Calculated properties

monoclinic As2STe2 (space group Cm, monoclinic), (010)-oriented surface, 5.9 Å thick by PBEsol → ionization potential 4.44 eV